DFT results

[r2SCAN meta-GGA] trigonal EuSnTeO6 (space group P312): root mean square atomic displacement (Eu, ∥ c, 298 K) = 0.074 Å, rms displacement of Eu perpendicular to c at 298 K = 0.090 Å, root mean square atomic displacement (Sn, ∥ c, 298 K) = 0.084 Å, rms displacement of Sn perpendicular to c at 298 K = 0.062 Å, root mean square atomic displacement (Te, ∥ c, 298 K) = 0.075 Å, rms displacement of Te perpendicular to c at 298 K = 0.059 Å
[r2SCAN meta-GGA] monoclinic GdMoO4Cl (space group C2/m): root-mean-square displacement of oxygen atoms along a at 298 K = 0.117 Å, rms displacement of O along the b axis at 298 K = 0.137 Å, root mean square atomic displacement (O, ∥ c, 298 K) = 0.119 Å, root-mean-square displacement of chlorine atoms along a at 298 K = 0.098 Å, rms displacement of Cl along the b axis at 298 K = 0.199 Å, root mean square atomic displacement (Cl, ∥ c, 298 K) = 0.102 Å
[r2SCAN meta-GGA] monoclinic Cu2Al2TeSe3 (space group C2): root-mean-square displacement of copper atoms along a at 298 K = 0.127 Å, rms displacement of Cu along the b axis at 298 K = 0.131 Å, root mean square atomic displacement (Cu, ∥ c, 298 K) = 0.130 Å, root-mean-square displacement of aluminum atoms along a at 298 K = 0.097 Å, rms displacement of Al along the b axis at 298 K = 0.099 Å, root mean square atomic displacement (Al, ∥ c, 298 K) = 0.100 Å
[r2SCAN meta-GGA] monoclinic NaZn(CO3)(OH) (space group Pc): root-mean-square displacement of oxygen atoms along a at 298 K = 0.137 Å, rms displacement of O along the b axis at 298 K = 0.111 Å, root mean square atomic displacement (O, ∥ c, 298 K) = 0.108 Å